DFT results

Task: estimate the EAM (force field) result for TaTiMo₃ intermetallic (I4mm).
Answer: C44 101.4 GPa, Poisson's ratio from the Hill-averaged bulk and shear moduli 0.307, longitudinal sound velocity vl (polycrystalline) 5.633 km/s, polycrystalline shear wave velocity 2.972 km/s and Debye temperature from elastic constants 389.9 K

Task: estimate the PET-OMat-S (machine-learned potential) result for In3GaAs3Bi (R3m).
Answer: C44 20.57 GPa, Poisson's ratio from the Hill-averaged bulk and shear moduli 0.273, longitudinal sound velocity vl (polycrystalline) 3.628 km/s, polycrystalline shear wave velocity 2.028 km/s and Debye temperature from elastic constants 214.9 K

Q: What does PET-OMat-S+D3(BJ) (machine-learned potential) give for PSeBr (R3m)?
A: The C44 is 6.71 GPa and the Poisson's ratio from the Hill-averaged bulk and shear moduli is 0.266.

Q: What does MACE-MPA-0 (machine-learned potential) give for NiCu₂Al intermetallic (I4/mmm)?
A: The C44 is 87.25 GPa and the Poisson's ratio from the Hill-averaged bulk and shear moduli is 0.346.

Q: What does PET-OMat-S (machine-learned potential) give for NbRh₂Zn intermetallic (I4/mmm)?
A: The C44 is 92.92 GPa, the Poisson's ratio from the Hill-averaged bulk and shear moduli is 0.346, the longitudinal sound velocity vl (polycrystalline) is 5.417 km/s, the polycrystalline shear wave velocity is 2.631 km/s and the Debye temperature from elastic constants is 357.2 K.

Q: What does SevenNet-l3i5+D3(BJ) (machine-learned potential) give for Mg₂KBO₃Cl₂ (R32)?
A: The C44 is 5.55 GPa, the maximum zone-centre vibrational frequency of the computational cell is 1228 1/cm, the Poisson's ratio from the Hill-averaged bulk and shear moduli is 0.305, the longitudinal sound velocity vl (polycrystalline) is 4.802 km/s, the polycrystalline shear wave velocity is 2.542 km/s and the Debye temperature from elastic constants is 305.7 K.

Task: estimate the MACE-MPA-0 (machine-learned potential) result for Sr3Sc2Ag2O5Se2 (I4/mmm).
Answer: C44 37.35 GPa, Poisson's ratio from the Hill-averaged bulk and shear moduli 0.273, longitudinal sound velocity vl (polycrystalline) 4.918 km/s, polycrystalline shear wave velocity 2.746 km/s and Debye temperature from elastic constants 351.3 K

Q: What does PBEsol give for TaPtAl intermetallic (F-43m)?
A: The C44 is 101.1 GPa, the Poisson's ratio from the Hill-averaged bulk and shear moduli is 0.307, the longitudinal sound velocity vl (polycrystalline) is 4.953 km/s, the polycrystalline shear wave velocity is 2.614 km/s and the Debye temperature from elastic constants is 331.4 K.